Task: estimate the r²SCAN result for YZr2CN2 (P4/nmm, #129).
Answer: shear modulus 158 GPa and elastic modulus (E) 381 GPa

Q: What does r²SCAN give for Sc2HfIr (Cmcm)?
A: The magnetization M is 0.00 Bohr magnetons per atom.

Task: estimate the r²SCAN result for Ba3Lu4O9 (R32).
Answer: shear modulus 58 GPa and elastic modulus (E) 150 GPa

Task: estimate the r²SCAN+U ΔSCF, scaled to measurement result for CaGeN2 (I-42d, #122).
Answer: est. first 4f-to-5d transition energy of Ce(III) in absorption 2.86 eV

Task: estimate the r²SCAN result for Mg3Nb2O8 (C2/m, #12) (remark: without LO-TO splitting).
Answer: highest Γ-point phonon frequency 853 1/cm

Task: estimate the r²SCAN result for ZnBe4Te5 (I-4, #82).
Answer: magnetization M 0.00 Bohr magnetons per atom

Q: What does r²SCAN give for the (010) surface of OsSi2P4 (Cm)?
A: The surface energy per unit area is 1.82 J m-2.

Task: estimate the HSE result for SrO2 (Immm).
Answer: calculated electronic band gap 4.25 eV

Q: What does r²SCAN give for cubic zirconium(IV) nitride?
A: The ρ_calc is 7.03 g/cm^3, the energy relative to competing phases is 61 meV per atom and the cohesive energy of the solid is 6.92 eV/atom.
Measurements on it find a density of 7.15 g/cm³ (cubic (c-Zr3N4)).

Task: estimate the r²SCAN result for Ti6Ni17Ge7 (I4mm, #107).
Answer: calculated electronic band gap 0.00 eV

Task: estimate the r²SCAN result for Ba3InRu2O9 (P63/mmc, #194).
Answer: E_form -2.17 eV/atom

Task: estimate the r²SCAN result for Ti18S19 (Cm, #8).
Answer: ρ_calc 4.37 g/cm^3, energy relative to competing phases 29 meV per atom, cohesive energy of the solid 5.42 eV/atom and D(E_F) 0.16 per eV per atom

Q: What does r²SCAN give for Ni13Al2Te5 (I4/m, #87)?
A: The shear modulus is 24 GPa and the elastic modulus (E) is 57 GPa.

Task: estimate the r²SCAN result for Ni3Cu2 (C2/m).
Answer: cell volume per atom 10.8 Å³ per atom

Task: estimate the r²SCAN result for La3CoGa2 (P4/mmm, #123).
Answer: E_form -0.39 eV/atom

Q: What does r²SCAN give for CaTi4Sn3O12 (Pmmn, #59)?
A: The magnetization M is 0.00 Bohr magnetons per atom.

Q: What does r²SCAN give for UPt6Al (Cmmm, #65)?
A: The E_form is -0.76 eV/atom.

Task: estimate the r²SCAN result for the (0001) K2Nb4Mo2O17 surface (P-3m1, #164).
Answer: E_vac − E_VBM 7.95 eV

Task: estimate the r²SCAN result for Y2OS2 (Pnma, #62).
Answer: magnetization M 0.00 Bohr magnetons per atom

Task: estimate the r²SCAN+rVV10 result for the (211) Ru8PdZn7Sb8 surface (Fm-3m, #225).
Answer: surface energy per unit area 1.72 J m-2

Q: What does the study of doping limits (r²SCAN, against HSE06's band edges) give for La4O5Te (I-4, #82)?
A: The VBM-referenced Fermi energy at the hole-doping limit is 0.17 eV.

Q: What does r²SCAN give for V6MoTc2 (P-3m1, #164)?
A: The shear modulus is 71 GPa and the elastic modulus (E) is 195 GPa.

Task: estimate the r²SCAN result for GdScAl2O6 (Pmc21, #26).
Answer: compression modulus 217 GPa

Task: estimate the r²SCAN result for CaScNiGa3 (I-4m2, #119).
Answer: E_form -0.53 eV/atom